Simulation summary

We ran r²SCAN on TaMoN2 (P3m1, no. 156) and found that its lattice constant a is 2.888 Å, its lattice constant c is 11.54 Å, its density is 12.14 g/cm³, its mean distance to the nearest neighbour is 2.186 Å, its shortest distance from Mo to its first shell of neighbours is 2.144 Å and its longest distance from Mo to its first shell of neighbours is 2.235 Å.
We ran r²SCAN on WMoO6 (P21) (-3% biaxial strain in the (001) plane) and found that its lattice constant a is 3.820 Å, its lattice constant b is 7.367 Å, its lattice constant c is 7.754 Å, its density is 5.719 g/cm³, its mean distance to the nearest neighbour is 1.778 Å and its shortest distance from W to its first shell of neighbours is 1.758 Å.
We ran GGA-PBEsol on Ag3Cd (Pnnm, no. 58) (ε_biax = -1% in the (100) plane) and found that its lattice constant a is 5.035 Å, its lattice constant b is 9.371 Å, its lattice constant c is 2.913 Å, its density is 10.54 g/cm³, its mean distance to the nearest neighbour is 2.875 Å and its shortest distance from Ag to its first shell of neighbours is 2.874 Å.
We ran GGA-PBEsol on Mn3PtN (R-3m, no. 166) (ε_biax = +2% in the (10-10) plane) and found that its lattice constant a is 5.299 Å, its lattice constant c is 6.686 Å, its density is 11.18 g/cm³, its mean distance to the nearest neighbour is 2.048 Å, its shortest distance from Pt to its first shell of neighbours is 2.650 Å and its longest distance from Pt to its first shell of neighbours is 2.750 Å.
When SrScCu10 (P6/mmm, no. 191) (+1.5% strain applied along the [0001] axis) is calculated with GGA-PBE, the lattice constant a is 5.060 Å, the lattice constant c is 8.325 Å, the density is 6.910 g/cm³, the mean distance to the nearest neighbour is 2.588 Å, the shortest distance from Sr to its first shell of neighbours is 2.921 Å and the longest distance from Sr to its first shell of neighbours is 3.303 Å.
When Cr2SO6 (P4_2/mnm, no. 136) is calculated with PBE+U, the lattice constant a is 4.437 Å and the lattice constant c is 8.540 Å.
When yttrium monoaluminate (Imma, no. 74) is calculated with GGA-PBEsol, the lattice constant a is 5.193 Å, the lattice constant b is 7.409 Å, the lattice constant c is 5.238 Å, the density is 5.402 g/cm³, the mean distance to the nearest neighbour is 1.955 Å and the shortest distance from Y to its first shell of neighbours is 2.218 Å. When YAlO3 (perovskite, Pnma) is measured, the density is 5.37 g/cm³ (single crystal).
We ran GGA-PBEsol on TaIrCo2 (P4/mmm) and found that its lattice constant a is 3.721 Å, its lattice constant c is 3.666 Å, its density is 16.06 g/cm³, its mean distance to the nearest neighbour is 2.612 Å, its shortest distance from Co to its first shell of neighbours is 2.612 Å and its longest distance from Co to its first shell of neighbours is 2.631 Å.
When TaNb5N6 (Cm) (+1.5% biaxial strain in the (001) plane) is calculated with GGA-PBE, the lattice constant a is 12.47 Å, the lattice constant b is 3.026 Å, the lattice constant c is 7.550 Å, the density is 9.230 g/cm³, the mean distance to the nearest neighbour is 2.203 Å and the shortest distance from Ta to its first shell of neighbours is 2.186 Å.
When Cd2SSe (P-4m2, no. 115) is calculated with GGA-PBEsol, the lattice constant a is 4.204 Å, the lattice constant c is 5.943 Å, the density is 5.311 g/cm³ and the mean distance to the nearest neighbour is 2.554 Å.
We ran PBE+D3(BJ) on trigonal diindium trisulfide (P-3m1, no. 164) (ε_biax = +1% in the (0001) plane) and found that its lattice constant a is 3.846 Å, its lattice constant c is 8.881 Å, its density is 4.756 g/cm³, its mean distance to the nearest neighbour is 2.591 Å, its shortest distance from S to its first shell of neighbours is 2.529 Å and its longest distance from S to its first shell of neighbours is 2.841 Å. As measured, unstrained In2S3 (γ, P-3m1) has a = 3.8, c = 9.04 Å (high-temperature modification). As measured, unstrained In2S3 (γ, layered, P-3m1) has a density of 4.75 g/cm³ (stabilised with As).
We ran GGA-PBEsol on ZrW2 (Fd-3m) (-1.2% uniaxial strain along [111]) and found that its lattice constant a is 7.566 Å, its density is 14.08 g/cm³, its mean distance to the nearest neighbour is 2.812 Å, its shortest distance from W to its first shell of neighbours is 2.661 Å, its longest distance from W to its first shell of neighbours is 2.689 Å and its mean transverse strain is 0.383 %. When unstrained ZrW2 (C15, Fd-3m) is measured, a = 7.63 Å. When unstrained ZrW2 (Cu2Mg type, Fd-3m) is measured, the density is 14.31 g/cm³.